First-principles data

* amorphous In-Ga-Zn oxide (In:Ga:Zn = 3:1:1), O atom (bonded to 4 In; 3.55 Å from the defect) at interstitial H (charge +1; as a hydroxyl; nearest metals Zn at 2.4 Å, In at 2.6 Å, In at 2.7 Å, In at 2.8 Å and In at 3.4 Å): LAK on r²SCAN geometries (remark: such values missed their lab check; a learned potential made the glass) oxygen-17 quadrupolar coupling C_Q -1.61 MHz
* monoclinic HfO2(-111) hydroxylated to 2.3 terminal OH/nm² and 2.3 bridging OH/nm², reaction OH* + H2O2 → OOH* + H2O (surface group's replacement), cell area 1.31 nm²: r²SCAN+rVV10 (remark: the reference surface relaxed to a lower form; the surface rearranged as it relaxed) μ_after − μ_before for the surface in this step (per cell, outward component, without any gaseous product) 0.05 e Å
* N on O's site near the interface of monoclinic HfO2(001) on amorphous SiO2, 0.5 Å deep, m-HfO2 side of interface 2, 2×Hf + 1×Si coordinated site: HISS (remark: one site in one model; involves a charge at which the stack's own anions bond to each other; the same calculation in HSE06 missed its lab check) thermodynamic transition level ε(+2/+1) referenced to the valence band maximum of monoclinic HfO2 1.52 eV, thermodynamic transition level ε(+1/0) referenced to the valence band maximum of monoclinic HfO2 1.39 eV
* the aqueous oxidation of the Si-C bond of SiF3-CH2SiH3 (a cluster model of SiC or SiCO) by HO2⁻, 3 further explicit waters, etchant at 1 mol/L, multistep oxidation: r²SCAN-D4/SMD//B3LYP-D4 (remark: this method missed its lab check; no saddle was found, so a constrained structure stands in for it; in ωB97M-V/SMD it lies below a neighboring minimum, so is no barrier from that side) free energy of the Si–O bond-forming transition state TS1 relative to the isolated reactants at 25 °C 20.0 kJ/mol
* hexagonal NbSi2 (P6222, #180), vacancy-mediated migration of Mo, substitutional on the Nb site, paired with V_Nb: RPBE on r²SCAN geometries (remark: not checked against measurements) binding energy of the solute–vacancy pair (positive values mean binding) 0.18 eV
* pristine C54 TiSi2(001), Si atom (bonded to 3 H and Cl, and to Ti of the surface) of intact adsorbed SiH3Cl, areal coverage of 0.64 per square nanometer: r²SCAN on r²SCAN+rVV10 geometries (remark: the thin slab distorts; the surface is metastable, as it has a lower form; at best metastable, as a reacted form is lower) ground-state partial charge on Si from Bader analysis 1.88 e, Bader charge on Si in the core-hole state, including the charge of the hole 0.92 e, Bader electrons gained by the adsorbate upon core-hole creation (overestimates the charge transfer) 1.00
* SiO2 on polar Al0.25Ga0.75N surfaces, N atom (bonded to 1 Al at 1.87 Å and 3 Ga at 1.92 to 1.95 Å; 3.1 Å from the defect's centre; 3.9 Å into the Al0.25Ga0.75N from the interface at the metal face (0001) of Al0.25Ga0.75N) at a Ga dangling bond (backed by three N) with Si in place of the Ga (charge +1; spin moment 1 μB; 0.8 Å into the Al0.25Ga0.75N from the interface at the metal face (0001) of Al0.25Ga0.75N) in a stack: HSE06 (remark: one small model of the interface) IAO-derived net atomic charge q(N) in the ground state -0.92 e
* Hf0.75Zr0.25O2 (polar orthorhombic Pca2₁) doped with Ca on 6.25% of the cation sublattice and charge-balanced by vacancies on 3.12% of O sites, fully relaxed, single Hf23Zr7Ca2O62 SQS: r2SCAN direction-averaged clamped-strain static permittivity 22.2, low-frequency dielectric constant along [100], the long axis, at constant strain 19.8, static dielectric tensor component ε22 at constant strain 23.0, static dielectric constant along the polar c axis at fixed strain 23.8